Simulation summary

r2SCAN predicts that MgRuSn (Imma) has a V/N of 20.1 Å^3/atom. HSE06 gives Tl2Cr2GeS6 (C2/m) a theoretical lowest direct bandgap of 1.49 eV and a bandgap calculated with spin–orbit coupling (SOC) of 1.33 eV. r²SCAN+U gives Br8 Hg1 Tl2 U1 (P2/m, monoclinic) an abs(m_spin) on U (SOC) of 1.82 μB and a spin contribution to the total magnetic moment with SOC of 1.89 μB per formula unit. r²SCAN+rVV10 shifted to the HSE06 gap gives As1 Ba3 Bi2 Na3 (P6̄2m, hexagonal) a long-wavelength index of refraction of 3.03, a high-frequency dielectric constant of 9.20, an index of refraction at 589 nm of 3.80, a long-wavelength birefringence of 0.034, a refractive-index anisotropy at 589 nm of 0.504 and a direct-transition absorption onset at α = 1 × 10⁴ cm⁻¹ of 1.25 eV. HSE06 gives Ag3 F9 Ge1 (C2/c, monoclinic) a highest Ag on-site moment magnitude within atom-centered spheres of 0.50 μB and a highest F on-site moment magnitude within atom-centered spheres of 0.15 μB. r2SCAN gives Ba2 Ga3 Pt1 (Fmmm, orthorhombic) a bandgap calculated with spin–orbit coupling (SOC) of 0.00 eV. r2SCAN predicts that Y4RhBi (P21/m) has a ΔE_f of -0.68 eV/atom. r²SCAN+rVV10 predicts that I5 Rb3 Tl2 (C2/m, monoclinic) has an electron effective mass m_e* along the b direction of 0.31 m₀, an electron effective mass m_e* at 2° from a of 1.0 m₀ and an effective electron mass at 2° to the ab-plane normal of 29 m₀.